Simulation summary

When BaRhIn₂ (Cmcm) (r2SCAN-relaxed structure, a < c < b) is calculated with HSE06, the specific Sharvin conductance, (001) plane is 0.381 ×10¹⁵ S/m², the specific Sharvin conductance, (100) plane is 0.445 ×10¹⁵ S/m², the specific Sharvin conductance, (010) plane is 0.254 ×10¹⁵ S/m², the specific Sharvin conductance, (110) plane is 0.429 ×10¹⁵ S/m², the specific Sharvin conductance, (101) plane is 0.422 ×10¹⁵ S/m² and the specific Sharvin conductance, (011) plane is 0.363 ×10¹⁵ S/m².

We ran r2SCAN on Zr₅Sn₃Si (P6₃/mcm) (r2SCAN-relaxed structure) and found that its specific Sharvin conductance, (0001) plane is 0.422 ×10¹⁵ S/m², its specific Sharvin conductance, (101̄0) plane is 0.235 ×10¹⁵ S/m², its specific Sharvin conductance, (112̄0) plane is 0.241 ×10¹⁵ S/m² and its specific Sharvin conductance, (101̄1) plane is 0.379 ×10¹⁵ S/m².

We ran PBEsol on MgNiGe (Pnma) (remark: not checked against measurements) and found that its specific Sharvin conductance, (111) plane is 0.585 ×10¹⁵ S/m² and its orientation-averaged ballistic conductance per unit area is 0.533 ×10¹⁵ S/m².

We ran LAK on B2 ScRh (Pm3̄m) (r2SCAN-relaxed structure) and found that its specific Sharvin conductance, (001) plane is 0.386 ×10¹⁵ S/m², its specific Sharvin conductance, (110) plane is 0.390 ×10¹⁵ S/m² and its specific Sharvin conductance, (111) plane is 0.390 ×10¹⁵ S/m².

When LuAgPb (P6̄2m) (r2SCAN-relaxed structure) is calculated with r2SCAN, the specific Sharvin conductance, (0001) plane is 0.112 ×10¹⁵ S/m², the specific Sharvin conductance, (101̄0) plane is 0.0652 ×10¹⁵ S/m², the specific Sharvin conductance, (112̄0) plane is 0.0648 ×10¹⁵ S/m² and the specific Sharvin conductance, (101̄1) plane is 0.104 ×10¹⁵ S/m².

When PtAg₃ (Pm3̄m) (r2SCAN-relaxed structure) is calculated with r2SCAN, the specific Sharvin conductance, (001) plane is 0.700 ×10¹⁵ S/m², the specific Sharvin conductance, (110) plane is 0.737 ×10¹⁵ S/m² and the specific Sharvin conductance, (111) plane is 0.720 ×10¹⁵ S/m².

We ran r2SCAN+SOC on NbNiB₂ (Pnma) (at the r2SCAN equilibrium geometry, lattice constants ordered b < a < c) and found that its specific Sharvin conductance, (111) plane is 0.339 ×10¹⁵ S/m².

We ran r2SCAN on Ru₂B₃ (P6₃/mmc) (remark: not checked against measurements) and found that its specific Sharvin conductance, (0001) plane is 0.349 ×10¹⁵ S/m², its specific Sharvin conductance, (101̄0) plane is 0.505 ×10¹⁵ S/m², its specific Sharvin conductance, (112̄0) plane is 0.538 ×10¹⁵ S/m², its specific Sharvin conductance, (101̄1) plane is 0.517 ×10¹⁵ S/m² and its orientation-averaged ballistic conductance per unit area is 0.508 ×10¹⁵ S/m².